DFT results

* niobium(100) on top of lutetium titanate (100): r2SCAN+rVV10 shortest interfacial contact distance 2.01 angstrom, dipole-induced potential shift at the interface 0.68 eV